First-principles data

We ran PBEsol on Ge(Mn) in FrRbMnF5 (Pmmm, #47) (1/4 substitution) and found that its substitution energy is 0.68 eV.
When S(Br) in EuBrI (Pnma, #62) (1/8 substitution) is calculated with r2SCAN, the substitution energy is 0.84 eV.
We ran HSE06 on Zn substituting for Pt in ScPtGe (Pnma) (1 in 8) and found that its substitution energy is 2.10 eV.
We ran HSE06 on Y(Sb) in SnSb2Te4 (R-3m, #166) (1/8 substitution) (remark: doubtful: it includes the strain energy of another functional's geometry) and found that its substitution energy is -3.80 eV.
When Cr(Te) (3-fold site) in rhombohedral As2Te3 (1/21 substitution) is calculated with r2SCAN+rVV10, the substitution energy is 0.61 eV.
When Ag(In) in Pt7In (Fm-3m, #225) (1/4 substitution) is calculated with r2SCAN (remark: doubtful), the substitution energy is 1.33 eV.
We ran SCAN+rVV10 on Ba(Rb) in Rb2AcOsO6 (Fm-3m, #225) (1/8 substitution) (remark: doubtful: it includes the strain energy of another functional's geometry) and found that its substitution energy is -2.97 eV.
We ran HSE06 on Sb(Sn) in Ag3In4Sn (P3m1, #156) (1/4 substitution) (remark: doubtful: it includes the strain energy of another functional's geometry) and found that its substitution energy is 0.23 eV.